DFT results

Ni(CH<sub>2</sub>CHCH<sub>2</sub>) adspecies on the Al termination of NiAl(100) by rev-vdW-DF2 -> shortest Ni-Al distance (adsorbate Ni, surface Al) 2.32 Å, shortest Ni_ads–Ni_surf distance 2.60 Å, shortest C-Al distance (adsorbate C, surface Al) 2.33 Å, longest Ni–C bond in the adsorbed species 2.15 Å, longest C–H bond in the adsorbed species 1.11 Å, carbon–carbon bond length in the adsorbate 1.45 Å